DFT results

We ran transition-state theory on rev-vdW-DF2//r2SCAN+rVV10 (no better than guessing on published processes) on the initial uptake of (cyclopentadienyl)tris(dimethylamido)hafnium after the inhibitor butanal (100 Pa; a layer with a one-molecule gap in each cell wherever it stays) on bare W(110) as against amorphous SiO<sub>2</sub> with 4.1 × 10¹⁴ OH/cm² (precursor partial pressure 10 Pa) (remark: this method missed its lab check on sticking probabilities; first steps on ideal surfaces, not a film's selectivity; one patch of a glass that a learned potential made; the slab has a lower form; this approach missed its lab check on selectivity; uptake on W(110) may be too low) and found that its base-10 logarithm of the uptake rate on W(110) relative to SiO<sub>2</sub> at 150 °C is -6.9, its base-10 logarithm of the uptake rate on W(110) relative to SiO<sub>2</sub> at 250 °C is -7.7 and its base-10 logarithm of the uptake rate on W(110) relative to SiO<sub>2</sub> at 350 °C is -8.1.